r2SCAN meta-GGA run on HfCuGaAl in Pmmm, no. 47 finished: closest Cu–Al contact distance = 2.78 Å, closest Hf–Ga contact distance = 2.78 Å